Rb4BeAs2 in R-3m was studied in r²SCAN+D3(BJ), where its effective mass of electrons equals 0.29 m0. Within r²SCAN-L, HgS₂Zn in Pmn2₁ is found to have an effective mass of electrons of 0.10 m0. Within DFT (LDA), ClLi₂NaSe in I4mm is found to have an effective mass of electrons of 0.38 m0. Within DFT (LDA), NbCoSi in F-43m is found to have an effective mass of electrons of 0.20 m0. NaLi3Se2 in P-4m2 was studied in DFT (PBEsol), where its effective mass of electrons equals 0.27 m0. Within DFT (r2SCAN), Ag₂GeSTe₂ in Cmc2₁ (remark: doubtful: the gap is so narrow that the bands may be inverted) is found to have an effective mass of electrons of 0.09 m0. CdLi₂O₄Pb in I-42m was studied in DFT (r2SCAN), where its effective mass of electrons equals 0.24 m0. Cs₃Nb₂O₈Y in P-3m1 was studied in r²SCAN+D3(BJ), where its effective mass of electrons equals 0.93 m0. BBr₂MgNaO₃Zn in R3 was studied in DFT (r2SCAN), where its effective mass of electrons equals 0.43 m0. Within HLE17, Al3NP2 in Imm2 is found to have an effective mass of electrons of 0.46 m0. Within hybrid DFT (HSE06), Ba₂AlNbO₆ (barium aluminum niobate) in Fm-3m (remark: doubtful) is found to have an effective mass of electrons of 0.97 m0. AlAs₃GaIn₂Sb in P1 was studied in DFT (r2SCAN), where its effective mass of electrons equals 0.05 m0. MgZn2Sn3O6 in Fmm2 was studied in DFT (PBEsol), where its effective mass of electrons equals 0.27 m0. HgSSe₂Zn₂ in Cm was studied in DFT (PBEsol), where its effective mass of electrons equals 0.06 m0. Within DFT (r2SCAN), Cd₅MgS₄Te₂ in Pmm2 is found to have an effective mass of electrons of 0.15 m0. Within DFT (r2SCAN), AlGaInP₃ in Cmc2₁ is found to have an effective mass of electrons of 0.23 m0. Al₂AsGaSb₂ in P3m1 was studied in mTASK, where its effective mass of electrons equals 0.12 m0. Cu₂S₂Se₂SiZn in Fmm2 was studied in BLYP, where its effective mass of electrons equals 0.11 m0. Ba3CaS4 in P4/mmm was studied in LDA (VWN), where its effective mass of electrons equals 0.45 m0. Within TASK, Ba₂LuO₆P in Fm-3m is found to have an effective mass of electrons of 0.88 m0. Within hybrid DFT (HSE06), Cs₅CuSb₂ in R-3m is found to have an effective mass of electrons of 0.21 m0. Within hybrid DFT (HSE06), AlVO₄ (aluminum orthovanadate) in Fd-3m is found to have an effective mass of electrons of 2.64 m0. Within DFT (r2SCAN), Li₅NaO₆ in Cm is found to have an effective mass of electrons of 1.25 m0. Cd₄HgS₂Se₃ in R3m was studied in DFT (r2SCAN), where its effective mass of electrons equals 0.07 m0.